Computed values

Na2Gd2Ti3O10 (I4/mmm) | DFT-r2SCAN | net magnetization 0.00 μB/atom
CoNiIr₂ intermetallic (I-4m2, #119) | DFT-r2SCAN | net magnetization 0.00 μB/atom
iron nickel phosphide FeNiP (I-4m2, #119) | DFT-r2SCAN | net magnetization 0.00 μB/atom
Nb₄Mn₃Fe intermetallic (Pmmm, #47) | DFT-r2SCAN | net magnetization 0.00 μB/atom
copper indium vanadium oxide CuInVO₅ (P2₁/c, #14) | r2SCAN+U | net magnetization 0.00 μB/atom
MgMnPd₆ intermetallic (P4/mmm, #123) | DFT-r2SCAN | net magnetization 0.00 μB/atom
Ba₁₂Au₆Sn intermetallic (Im-3, #204) | DFT-r2SCAN | net magnetization 0.02 μB/atom
Ac2ReO6 (P21/c) | DFT-r2SCAN | net magnetization 0.00 μB/atom
thallium plutonium oxide TlPu₃O₉ (P-1, #2) | r2SCAN+U | net magnetization 0.54 μB/atom
copper manganese iodide CuMnI₄ (I-4, #82) | r2SCAN+U+rVV10 | net magnetization 0.67 μB/atom
Cu9Fe9S16 (P-42m) | DFT-r2SCAN | net magnetization 0.09 μB/atom
cesium lithium titanium chloride Cs₂LiTiCl₆ (Immm, #71) | r2SCAN+U+rVV10 | net magnetization 0.10 μB/atom
Sr₃PdIn intermetallic (C2/m, #12) | DFT-r2SCAN | net magnetization 0.00 μB/atom
copper magnesium oxide CuMg₃₁O₃₂ (Pm-3m, #221) | DFT-r2SCAN | net magnetization 0.02 μB/atom
Li₄Eu₃Bi₄ intermetallic (Immm, #71) | r2SCAN+rVV10 | net magnetization 1.88 μB/atom
Eu3Re2O10 (C2/m) | DFT-r2SCAN | net magnetization 1.27 μB/atom
potassium lanthanum neptunium sulfide K₂LaNpS₄ (P2/m, #10) | r2SCAN+rVV10 | net magnetization 0.00 μB/atom
C₈H₁₆HgMnN₁₂S₈ (I-4, #82) | r2SCAN+rVV10 | net magnetization 0.11 μB/atom
La₅Ni₂Zn intermetallic (I4/mcm, #140) | DFT-r2SCAN | net magnetization 0.13 μB/atom
Co4Ni15Pt (P4/mmm) | DFT-r2SCAN | net magnetization 0.97 μB/atom
CsEuMgSe3 (Cmcm) | r2SCAN+rVV10 | net magnetization 0.00 μB/atom
C₁₀H₈Cl₂CuN₂ (P-1, #2) | r2SCAN+rVV10 | net magnetization 0.04 μB/atom
Gd2Ge2O7 (Fd-3m) | DFT-r2SCAN | net magnetization 0.00 μB/atom
CsBa(O₂)₂ (I4₁/amd, #141) | DFT-r2SCAN | net magnetization 0.17 μB/atom